* CrHf₃₁N₁₆ in Pm, #6, double counting: following, bands: pbesol, kelvin: 600: PBEsol+DMFT at 600 K, paramagnetic paramagnetic DMFT band gap 0.0 eV, DMFT mass renormalization 1.17, DMFT-calculated electronic heat capacity coefficient per f.u. 49.5 mJ/(mol K²), DMFT local moment m_loc on long timescales 1.49 μB, instantaneous on-site magnetic moment m_inst (DMFT) 2.63 μB
* Mn₃SiTi₂ in P6₃/mmc, #194, double counting: fixed, bands: r2scan, kelvin: 600: r2SCAN+DMFT at 600 K with a fixed double counting, paramagnetic paramagnetic DMFT band gap 0.0 eV, largest long-lived local moment along one axis in paramagnetic DMFT 0.54 μB, maximum DMFT instantaneous local moment √⟨m_z²⟩ 2.04 μB
* KRu4O8 in I4/m, double counting: following, bands: pbesol, kelvin: 600: PBEsol+DMFT at 600 K, paramagnetic paramagnetic DMFT band gap 0.0 eV, DMFT mass renormalization 1.80, DMFT-calculated electronic heat capacity coefficient per f.u. 42.4 mJ/(mol K²), largest long-lived local moment along one axis in paramagnetic DMFT 0.70 μB, maximum DMFT instantaneous local moment √⟨m_z²⟩ 1.65 μB
* Fe₉Ni₂Pt₅ in P4/mmm, #123, double counting: fixed, kelvin: 600: r2SCAN+DMFT at 600 K with a fixed double counting, paramagnetic paramagnetic DMFT band gap 0.0 eV, largest long-lived local moment along one axis in paramagnetic DMFT 2.31 μB